* La10OSe14 (space group I41/acd): r2SCAN+rVV10 E_coh 5.79 eV atom⁻¹